First-principles data

In6N4PAs (P3m1) (-1% biaxial strain in the (0001) plane) was studied in mBEEF, where its mean biaxial stress (tension positive) equals -1.686 GPa.